Computed values

* amorphous In-Ga-Zn oxide (In:Ga:Zn = 1:3:6), Zn atom (neighbours O at 1.91, 1.96 and 2.02 Å; H at 1.67 Å; nearest metal Zn at 2.88 Å; 1.67 Å from the defect) at an O vacancy with one H 2.4 Å away (charge -1; as H on metal; the missing O was bonded to 2 In, 1 Ga and 1 Zn; the metals nearest to the vacant site are In at 1.7 Å, Ga at 1.9 Å, Zn at 2.3 Å, In at 2.6 Å and Zn at 3.4 Å): HSE06 on r²SCAN geometries (remark: such values missed their lab check; a learned potential made the glass; it may ionize in a larger cell; metals trap two of the electrons, and in HSE06 such forms are almost never as stable as charge +1) zinc-67 quadrupolar coupling C_Q -18.4 MHz, EFG tensor asymmetry 0.37
* CH$_{2}$ on the cymene-covered Ru(0001) surface (0.6 cymene nm⁻²), 1.59 nm² cell, cymene: p-cymene: optB88-vdW//rev-vdW-DF2 (remark: the same calculation in rev-vdW-DF2 missed its lab check on clean surfaces; the clean surface's cell may differ in width) shift in adsorption energy vs. the clean surface (positive if weaker) 0.05 eV
* Ir (space group Fm$\bar{3}$m, no. 225), Pd randomly substituted for Ir, c = 2.9/100 per lattice site: r²SCAN on PBEsol geometries electronic density of states at the Fermi energy, N(E$_{F}$) 0.86 states/(eV atom)
* reaction Si$_{2}$H$_{6}$* + Cl* -> SiH$_{3}$SiH$_{2}$* + HCl* on silicon-terminated NiSi$_{2}$(111) precovered with 8.7 Cl/nm², surface cell area 1.15 nm²: optB88-vdW//rev-vdW-DF2 (remark: not checked against measurements; the surface itself rearranges; the layer rearranges into a higher form than its reference, and a lower one may exist) energy of reaction with all species adsorbed separately 0.69 eV
* ZrC (space group Fm$\bar{3}$m, no. 225), W atom occupying a Zr lattice site: PBEsol on r²SCAN geometries (remark: not checked against measurements) dissolution energy of W with elemental bulk W and Zr as reference states 1.57 eV
* mixed-dimer (2×4) reconstruction of clean InP(001), neutral Cd atom on In's site, 2.77 nm² surface cell: r²SCAN+rVV10 Bader charge of the Cd atom in the top atomic layer 0.27 e, Bader charge of the Cd atom (in the second atomic layer (a fourfold site next to one cation)) 0.55 e, Bader charge of the Cd atom (in the second atomic layer (a fourfold site next to two cations)) 0.34 e, Bader charge of the Cd atom (in the second atomic layer (a threefold site next to one cation)) 0.44 e, Bader atomic charge of Cd in the fourth atomic layer from the surface 0.67 e, q(Cd) from Bader partitioning, layer 6 0.63 e
* bond-breaking step that turns adsorbed CH$_{3}$CNCH into adsorbed CH$_{2}$CNCH plus hydrogen adatom on Co/Si-terminated CoSi$_{2}$(110): r²SCAN+rVV10//rev-vdW-DF2 (remark: the same calculation in rev-vdW-DF2 missed its lab check) reaction barrier measured from the adsorbed reactant 0.66 eV
* Co (space group Fm$\bar{3}$m, no. 225), Ru_Co-O_i pair, supercell, N$_{sites}$ = 108: r2SCAN distance between the ruthenium and oxygen atoms in the most energetically favorable arrangement found 3.07 Å